Computed values

α-cristobalite SiO2(101) with 2.4 OSiMe3 and 2.4 OH per nm², reaction O-H* + HfCl4 → O-HfCl3* + HCl (first ligand exchange), 1.63 nm² cell by r2SCAN+rVV10 -> bond distance of the new Hf-O bond in the product state 1.91 Å